Compound; Space group; Case; Method; Result
Mg2VN3; Cc, #9; -; HSE06; calculated min. direct gap 3.01 eV
Y3BiTe2; P-3m1, #164; -; r2SCAN+rVV10; "shear modulus of elasticity 32 GPa; Young's modulus (Y) 82 GPa"
Sb4Te3; R-3m, #166; -; r2SCAN+D4; "ρ 6.36 g/cm3; energy relative to competing phases 7 meV/atom; density of states at the Fermi level 0.03 per eV per atom"
CaTi2SnO6; Pmc2_1, #26; -; r²SCAN; ε∞ (r2SCAN) 6.00
Cd2P2O7 (cadmium diphosphate); C2/c, #15; -; r2SCAN for the defects, against the other code's G0W0 band edges; "p-type Fermi-level pinning energy relative to the G₀W₀ valence band maximum 1.67 eV; E_CBM(G0W0) − EF at the n-type doping limit 0.47 eV"
Zr3IrS; Cmcm, #63; -; r²SCAN; mean atomic volume 19.8 Å³ per atom
Ga2ZrI6; R-3; (10-17) surface; r2SCAN+D4; E_surf 0.12 J m-2
ThZn12; I4/mmm, #139; -; r²SCAN; "ρ 8.35 g/cm3; energy relative to competing phases 14 meV/atom; crystal binding energy relative to isolated atoms 2.00 eV/atom; density of states at the Fermi level 0.25 per eV per atom"